{"formula": "SiHBr3 adsorbed on the Si-terminated HfSi(210) surface (b < c < a)", "xc": "rev-vdW-DF2", "remark": "some starts fell apart, so it may be short-lived", "shortest Br-Hf distance (adsorbate Br, surface Hf) [Å]": 2.71, "shortest Si-Hf distance (adsorbate Si, surface Hf) [Å]": 2.62, "shortest H-Hf distance (adsorbate H, surface Hf) [Å]": 1.96, "longest Br–Si bond in the adsorbed species [Å]": 2.55, "d_Si–H of the adsorbed species [Å]": 1.69}
{"formula": "HBr adsorbed on fluorinated monoclinic HfO2(-111), with 18.3 F per nm²", "case": "coverage 0.76 per nm², intact", "xc": "r²SCAN+rVV10", "remark": "the surface is metastable, as it has a lower form", "shortest adsorbate–surface Br–Hf distance [Å]": 3.38, "largest change in Br-H bond length on adsorption [Å]": 0.006}